{"formula": "Si(110), with one H on each top Si atom", "case": "band of the bend of SiH bonded to three Si (10 modes per cell) at the reacting site before the step Si-H* + MoO2Cl2 → Si-MoO2Cl* + HCl, 1.3 nm² cell", "xc": "r²SCAN+rVV10", "remark": "not checked against measurements; this method's intensities are noisy on Si and Ge, and weak ones by twofold or more", "infrared intensity I⊥ (per cell, field perpendicular to the surface plane) [km/mol]": 7.2}
{"formula": "α-cristobalite SiO2(101) with 4.9 single silanols per nm²", "case": "band of the Hf-Cl stretch of Cl bonded to Hf (the higher in wavenumber of 2 such; one mode per cell) at the reacting site after the step O-HfCl3* + N2H4 → O-HfCl2(NHNH2)* + HCl (earlier: HfCl4 binds at O-H and loses Cl as HCl), 1.6 nm² cell", "xc": "PBEsol", "remark": "not checked against measurements; the product may have lower forms; less sure, as it couples to atoms that were held; rough, from few k-points", "IR intensity per cell summed over both in-plane directions [km/mol]": 47}